Calculated properties

[band alignment (HSE06, as a correction to r²SCAN+rVV10)] Rb2KRh2I9 (10-10) surface (P-3m1, trigonal), against: TiO2 (remark: about 0.5 eV more on a face of like energy; the crystal distorts in a learned potential): HSE06 hole injection barrier from rutile TiO2 = -2.60 eV, limiting carrier injection barrier from rutile TiO2 (HSE06) = -2.60 eV
[band alignment (HSE06, as a correction to r²SCAN)] NaSrCu2ScZrSe6 (P21), (10-1) surface, against: TiO2 (remark: about 1.8 eV less on a face of like energy): HSE06 hole injection barrier from rutile TiO2 = -3.53 eV, limiting carrier injection barrier from rutile TiO2 (HSE06) = -3.53 eV